AlBN$_2$, 2D sheet
functional: PBE
mean in-plane stiffness (2D Young's modulus): 148.7 N/m

Ti$_2$Pd$_3$AlBr$_2$ (space group I$\bar{4}$m2, tetragonal), constrained to the Ti$_2$Pd$_3$AlI$_2$ lattice
functional: r2SCAN+rVV10
magnetic moment: 0.26 μB/atom

h-boron nitride (space group P6$_3$/mmc, hexagonal), +1.5% axial strain in the [0001] direction
functional: LDA
strain energy per atom: 0.273 meV atom⁻¹
uniaxial stress (tension positive): 0.660 GPa

Pb$_7$S$_4$Se$_3$ (space group R$\bar{3}$m, rhombohedral), -3% axial strain in the [11$\bar{2}$0] direction
functional: PBEsol
average volume per atom: 26.5 Å3/atom